HSE06 predicts that NpY₃Rb₃Te₈ (space group R3̄m, rhombohedral) has a calculated band gap of 1.29 eV.
r²SCAN+U gives UTlBr₅ (space group C2/c, monoclinic) a calculated band gap of 1.86 eV.
HSE06 gives NiPO4 (space group C2) a calculated band gap of 0.99 eV.
HSE06 gives CeH2CP2O6 (space group C2/m) a calculated band gap of 3.04 eV.